Calculated properties

## LiCa₂PdN in P4/mmm
r2SCAN results
calculated electronic band gap: 0.00 eV

## Li₂MnCl₅ in Cm
r2SCAN+U results
average electron effective mass: 1.60 m_0

## Sr₃In₃Al in C2/m
r2SCAN results
⟨V_Bader⟩(Sr): 22.9 Å^3
⟨V_Bader⟩(In): 43.9 Å^3
⟨V_Bader⟩(Al): 26.3 Å^3

## Tl2MoOF5 in I4mm
r2SCAN+U+rVV10 results
volume: 17.3 A^3/atom

## LaRhCu₄ in Cmmm
r2SCAN results
remark: metallic, and in good metals electrons carry most of the heat
bulk/shear modulus ratio: 2.48
speed of sound (longitudinal): 4.74 km/s
transverse wave speed c_T: 2.43 km/s
mean sound speed: 2.72 km/s
Debye temperature θ_D: 324 K
amorphous limit of the lattice thermal conductivity: 0.85 W/m·K

## Rh3GaB in P63/mmc
r2SCAN results
volume-normalised absorption cross-section of a small spherical particle in water over 400–700 nm: 17 μm²/μm³
volume-normalised absorption cross-section of a small spherical particle in water over 700–1350 nm: 4.4 μm²/μm³

## Nd₂(CN₂)S₂ in C2/m
r2SCAN results
E(VB) − E(VB−1): 0.11 eV

## Ag₃Sc₃ZrSe₈ in R-3m
r2SCAN results
average electron effective mass: 1.00 m_0

## CaIn4Ga2 in P4/nbm
r2SCAN results
plasma energy ħω_p: 4.56 eV
rms electron group velocity at E_F: 8.36 ×10⁵ m/s
electrical resistivity times electron MFP: 21.0 ×10⁻¹⁶ Ω m²
lowest free-carrier plasma energy: 3.34 eV
max. plasma freq.: 5.06 eV
ρ × λ (best axis): 17.4 ×10⁻¹⁶ Ω m²

## GaZrTe in P4/nmm
r2SCAN results
calculated electronic band gap E_g with SOC included: 0.00 eV

## Cs₂NaScP₂ in Ibam
r2SCAN+rVV10 results
average electron effective mass: 0.54 m_0

## Ca₃MoO₆ in R-3
r2SCAN results
K_0: 118 GPa

## Rh₅CuAl₆ in Immm
r2SCAN results
K_0: 199 GPa

## CsLiNpS3 in Cmcm
r2SCAN+rVV10 shifted to the HSE06 gap results
calculated absorption threshold measured from the band-gap energy: 0.28 eV
direct absorption onset at α = 10 μm⁻¹: 3.01 eV
direct optical absorption coefficient α at λ = 589 nm: 0.00 per μm
η_max of an ideal 0.5 μm thick solar cell (direct transitions only): 5.3 %

## PrSc₃(BO₃)₄ in C2/c
r2SCAN results
C46: 11.8 GPa

## Nb₈Fe in Fmmm
r2SCAN results
total magnetic moment per atom: 0.00 μ_B/atom

## ilmenite CoTiO₃
r2SCAN+U results
energy above the convex hull: 0.0 meV atom⁻¹
density ρ: 4.97 g/cm3
lab value: density 5 g/cm³ (rhombohedral, 298 K)

## Y₃Pd₂ in P4/mbm
r2SCAN results
R at λ = 450 nm: 45 %
R at λ = 550 nm: 54 %
R at λ = 633 nm: 57 %
R at λ = 650 nm: 57 %

## PdCuAuZn in F-43m
r2SCAN results
unscreened intraband plasma energy: 8.20 eV
plasmonic FOM (−Re ε/Im ε) at 633 nm: 1.1
fraction of incident sunlight absorbed by an opaque specimen: 24 %
visible transmittance T_vis at a film thickness of 10 nm: 42 %
average interband dielectric loss factor ε″ over the 800–2500 nm band: 5.6

## Ca₃Rh₂Ga₄ in C2/m
r2SCAN results
unscreened intraband plasma energy: 3.14 eV
smallest principal value of unscreened ħω_p: 2.30 eV
lowest plasmon frequency: 12.40 eV
plasmonic FOM (−Re ε/Im ε) at 633 nm: 0.28
fraction of incident sunlight absorbed by an opaque specimen: 41 %
visible transmittance T_vis at a film thickness of 10 nm: 29 %

## MgCd₄Te₅ in I-4m2
r2SCAN+rVV10 results
m_h* (ab plane): 0.63 m_0
c-axis hole mass m_h,c: 0.83 m_0

## ScMg₂Ir₂ in Cmmm
r2SCAN results
electric field gradient V_zz at Sc: -1.61 ×10²¹ V/m²
(V_xx − V_yy)/V_zz at the Sc site: 0.39
magnitude of e²qQ/h at the Sc site: 8.59 MHz
highest ν_NQR(Sc): 1.81 MHz
electric field gradient V_zz at Mg: 1.25 ×10²¹ V/m²
(V_xx − V_yy)/V_zz at the Mg site: 0.42

## HgIn₂Cl₂ in P2₁/m
r2SCAN+rVV10 results
volume: 28.0 A^3/atom

## BaCuCrTe₃ in P2₁/m
r2SCAN+rVV10 shifted to the HSE06 gap results
zero-frequency electronic refractive index: 3.29
high-frequency relative permittivity: 10.8
optical constant n at 589 nm: 3.64
long-wavelength birefringence: 0.396
refractive-index anisotropy at 589 nm: 0.626
direct absorption onset at α = 1 μm⁻¹: 0.78 eV